α-Al2O3 (R-3c), Os on Al's site, charge -2, spin 1/2, about C1 symmetry, nucleus: O with 3 Al at 1.75 to 1.86 Å and 1 Os at 2.28 Å, 2.28 Å from the atom with the most spin by DD-PBE0 on HSE06 geometries (remark: this charge is never the stable one) → isotropic ¹⁷O hyperfine constant A_iso -108 MHz, anisotropic ¹⁷O hyperfine coupling constant b (A∥ = a + 2b) -12.1 MHz, ¹⁷O CQ 2.36 MHz, local spin population from Voronoi analysis 0.087 electrons